Calculated properties

Compound & Symmetry & System & Functional & Remark & Result & lab value \\
\hline
Au$_{2}$Ca$_{2}$Ba & I4/mmm & (100) slab, 4.8 Å film & PBEsol & - & work function 2.36 eV & - \\
Ir2PdGa3 & P4/mmm & (101) surface, 14.0 Å film & r2SCAN & - & mean distance to the nearest neighbour 2.559 Å; distance between the film's outermost nuclei 12.78 Å; shortest distance between two atoms 2.461 Å & - \\
wurtzite CdS & P63mc & Te substituting for Cd, 1 in 24 & HSE06 & - & computed widest gap near the Fermi level 1.310 eV; computed gap between filled and empty levels 1.310 eV & undoped CdS (greenockite, P63mc): band gap = 2.4 eV \\
IrPTe & Pca2$_{1}$ & (010) slab, 6.1 Å film & SCAN+rVV10 & - & ionization potential 5.27 eV & - \\
Al$_{4}$Ga$_{2}$InP$_{7}$ & Imm2 & neutral gallium vacancy (site 1 of 2), 28-atom cell, from the pure elements & PET-OMat-S (machine-learned potential) & - & formation energy 2.88 eV & - \\
GaIn$_{2}$BiS$_{6}$ & P2$_{1}$/m & (010) slab, 5.7 Å film & r2SCAN & - & computed smallest direct gap 1.886 eV & - \\
Ir$_{2}$CaSiGe & P4/nmm & (100) slab, 8.3 Å film & r2SCAN & - & mean distance to the nearest neighbour 2.524 Å; distance between the film's outermost nuclei 6.711 Å; shortest distance between two atoms 2.342 Å & - \\
Ni$_{7}$PtCo$_{2}$Fe$_{2}$ & P4/mmm & silver substitutional on platinum, 1 in 4 & MACE-MPA-0 (machine-learned potential) & - & substitution energy 1.01 eV & - \\
NiNaO$_{2}$ & Pmmn & - & HSE06 & - & computed band gap 0.00 eV & - \\
IrMoTaTi & - & (110) surface slab, about 9 Å thick, with Rh for the outermost Ir & HSE06 & - & density of states within about 0.2 eV of the Fermi level 0.480 states/eV per atom & - \\
TiRbSe$_{2}$ & C2/c & (001) slab, 8.3 Å film & PBEsol & - & ionization potential 3.95 eV & - \\
TaTiC & R3m & - & LDA & - & density of states within about 0.4 eV of the Fermi level 0.673 states/eV per atom & - \\
SrMn2F6 & C2/m & (010) surface, 6.1 Å film & PBEsol & not the ground state & ionization potential 4.17 eV & - \\
GaCdSbS & R3m & germanium substitutional on gallium, 1 in 7 & r2SCAN & - & computed widest gap near the Fermi level 0.458 eV; computed gap between filled and empty levels 0.000 eV & - \\
IrMgGe & P4/nmm & manganese substitutional on iridium, 1 in 8 & MACE-MPA-0 (machine-learned potential) & - & substitution energy 0.85 eV & - \\
Nb8Mn & I4/mmm & (100) surface, 19.3 Å film & r2SCAN+rVV10 & - & surface energy 2.72 J/m² & - \\
Al$_{2}$InIr$_{3}$ & P4/mmm & (110) slab, 10.5 Å film & PBEsol & - & surface energy 2.06 J/m² & - \\
AlGaAsSb & Cm & germanium substitutional on gallium (site 1 of 3), 1 in 9 & WC & doubtful: it includes the strain energy of another functional's geometry & substitution energy 0.97 eV & - \\
Ru$_{5}$W & P$\bar{6}$2m & (10$\bar{1}$0) slab, 16.3 Å film & HSE12s & - & density of states within about 0.2 eV of the Fermi level 0.786 states/eV per atom & - \\
Sn$_{4}$Cu & P4/nbm & (101) slab, 4.3 Å film & HSEsol & - & density of states within about 0.2 eV of the Fermi level 0.351 states/eV per atom & - \\
BaMo6Te6 & P-6 & In substituting for Mo (site 1 of 2), 1 in 12 & TM & - & computed widest gap near the Fermi level 0.469 eV & - \\
MoW$_{6}$Ta$_{5}$ & Immm & (001) slab, 13.5 Å film & PBEsol & - & work function 4.81 eV & - \\
Mn$_{3}$Si & Fm$\bar{3}$m & neutral silicon vacancy, 32-atom cell & optB88-vdW & - & density of states within about 0.4 eV of the Fermi level 1.010 states/eV per atom; spin polarisation near the Fermi level 24.83 %; net spin moment of the cell 25.78 μB; largest spin moment on one atom 2.017 μB & - \\
MnIr4 & I4/m & - & HSE06 & not the ground state & net magnetic moment 0.75 μB per atom & - \\
GeSe$_{2}$ & I$\bar{4}$2d & tungsten substitutional on germanium, 1 in 10 & r2SCAN & doubtful & computed widest gap near the Fermi level 0.858 eV & undoped GeSe2 (amorphous): optical gap = 2.24 eV (298 K, approximate) \\
Ni$_{2}$PtFe$_{3}$ & Pmma & - & MACE-MPA-0 (machine-learned potential) & - & bulk modulus 185 GPa & - \\
RhFe$_{2}$Ti & - & (110) surface slab, about 8 Å thick & PBEsol+SOC & doubtful & net magnetic moment 1.10 μB per atom & - \\
MgZr5Zn4 & P4/mmm & (101) surface, 9.7 Å film & PBEsol & - & density of states within about 0.2 eV of the Fermi level 1.036 states/eV per atom & - \\
Y2Pd4Ga3Ge & P-4m2 & neutral Pd-on-Ga antisite (4-fold site), 30-atom cell, from the pure elements & HSE06 & doubtful: it includes the strain energy of another functional's geometry & formation energy 0.35 eV & - \\
hexagonal delafossite CuYO$_{2}$ & - & tantalum substitutional on yttrium, 1 in 8 & PBEsol & - & computed widest gap near the Fermi level 1.926 eV; computed gap between filled and empty levels 0.000 eV & undoped CuYO2 (phase not stated): optical gap = 3.5 eV \\
Sn$_{2}$Al$_{3}$RhLa$_{3}$ & P$\bar{6}$2m & (10$\bar{1}$0) slab, 19.3 Å film & HSE06 & - & computed band gap 0.00 eV & - \\
SC16 GaAs & - & phosphorus substitutional on gallium, 1 in 16 & r2SCAN+D3(BJ) & - & computed widest gap near the Fermi level 0.210 eV; computed gap between filled and empty levels 0.210 eV & GaAs (phase not stated): band gap = 1.43 eV (low-temperature grown) \\